Formula & Space group & System & Theory & Remark & Defect formation enthalpy ΔH_f [eV] \\
\hline
Ac2CoSnO6 & C2/m, #12 & neutral vacancy on the oxygen sublattice (VO) (5-fold site), 30 atoms per supercell, pure elements as reference & DFT (r2SCAN) & not the ground state & 4.7 \\